Computed values

formula; symmetry; case; method; result
LiNbO3-type ZnSnO3; R3c; +3% biaxial strain in the (11-20) plane, other dimensions held; r2SCAN meta-GGA; "lowest optical phonon at the zone centre (negative if imaginary) 82.43 cm⁻¹; mean electronic relative permittivity 4.574; long-wavelength refractive index (mean over directions) 2.139"
ZnMg3; P-6m2; -; r2SCAN meta-GGA; lowest optical phonon at the zone centre (negative if imaginary) 89.82 cm⁻¹
Pb2MgSnTe4; R3m; -; r2SCAN meta-GGA; lowest optical phonon at the zone centre (negative if imaginary) 34.08 cm⁻¹
SnSiO4; P2221; -; DFT (PBEsol); "lowest optical phonon at the zone centre (negative if imaginary) -27.25 cm⁻¹; mean electronic relative permittivity 2.692; long-wavelength refractive index (mean over directions) 1.641"
Zr3InN; Pm-3m; -; PET-OMat-S (machine-learned potential); lowest optical phonon at the zone centre (negative if imaginary) 134.3 cm⁻¹
Cd6MgSe3Te4; R3m; -; DFT (PBEsol); lowest optical phonon at the zone centre (negative if imaginary) 17.14 cm⁻¹
Rh3Pt3Au2Zn4; I4/mmm; -2.4% uniaxial strain along [001], other dimensions held; DFT (PBEsol); lowest optical phonon at the zone centre (negative if imaginary) 76.24 cm⁻¹
Cs2CaCdBi2; P-4m2; -; N12; lowest optical phonon at the zone centre (negative if imaginary) 40.88 cm⁻¹